Calculated properties

With r²SCAN+rVV10, we obtain for Fm-3m TaC(100) on I4/mmm La2O2Te(101) (remark: this method failed a lab check: work of separation) a work of separation of 0.75 J/m². Calculations on tetragonal SnO(001) on top of monoclinic La2Si2O7(011) with r²SCAN+rVV10 yield a work of separation of 0.32 J/m², a shortest distance across of 3.19 Å and an interface dipole of 0.98 eV. Calculations on I-42m V3S(100) on P3121 Te(10-10) with r²SCAN+rVV10 (remark: this method failed a lab check: work of separation) yield a work of separation of 2.32 J/m². With r²SCAN+rVV10, we obtain for a Cu(001) coating on ReB2(11−20) a work of separation of 4.07 J/m², a work of adhesion (at most twice the metal's surface energy) of 4.04 J/m², a contact angle of 0 degrees and a spacing of 1.76 Å. With r²SCAN+rVV10, we obtain for Cmcm TiSi2(010) on Cmcm MgTi2O5(110) (remark: this method failed a lab check: work of separation) a work of separation of 1.66 J/m². Calculations on FeB-type ZrGe(010) on top of monoclinic Ta2O5(100) with r²SCAN+rVV10 (remark: this method failed a lab check: work of separation) yield a work of separation of 1.29 J/m². With r²SCAN+rVV10, we obtain for a Cu(001) coating on InTaO4(010) (remark: this method failed a lab check: a work of adhesion's change between two substrates) a work of separation of 1.43 J/m², a work of adhesion (at most twice the metal's surface energy) of 1.43 J/m² and a contact angle of 107 degrees. With r²SCAN+rVV10, we obtain for monoclinic NbAs2(001) on top of trigonal MgBe2N2(10-11) (remark: this method failed a lab check: work of separation) a work of separation of 1.06 J/m². Calculations on cementite-type Cr3C(010) on top of orthorhombic IrSi(011) with r²SCAN+rVV10 yield a work of separation of 4.77 J/m², a shortest distance across of 2.22 Å and a contact potential of -0.18 eV. Calculations on orthorhombic PdSi(011) on top of hexagonal YCuO2(10-10) with r²SCAN+rVV10 (remark: this method failed a lab check: work of separation) yield a work of separation of 1.58 J/m². Calculations on a Bi(0001) coating on Ti-terminated Ti2AlC(0001) with r²SCAN+rVV10 yield a work of separation of 2.59 J/m², a work of adhesion (at most twice the metal's surface energy) of 0.62 J/m², a contact angle of 0 degrees and a spacing of 2.33 Å. Calculations on orthorhombic SrSnO3(010) on top of tetragonal Ba2CaWO6(001) with r²SCAN+rVV10 yield a work of separation of 3.07 J/m², a shortest distance across of 1.97 Å and an interface dipole of 1.80 eV. Calculations on cubic ZnTe(110) on top of tetragonal Ba2CaWO6(112) with r²SCAN+rVV10 yield a work of separation of 0.77 J/m², a shortest distance across of 1.90 Å and an interface dipole of 0.89 eV. With r²SCAN+rVV10, we obtain for tetragonal CuGaS2(101) on top of monoclinic Sr2B2O5(100) a work of separation of 1.23 J/m², a shortest distance across of 1.89 Å and an interface dipole of 2.84 eV. With r²SCAN+rVV10, we obtain for a CuAu(101) coating on diamond-structured C(111) (remark: this method failed its lab check) a work of separation of 1.20 J/m², a work of adhesion (at most twice the metal's surface energy) of 1.20 J/m² and a contact angle of 98 degrees. With r²SCAN+rVV10, we obtain for cubic ScAl3(100) on top of monoclinic HfO2(111) (remark: this method failed a lab check: work of separation) a work of separation of 1.40 J/m².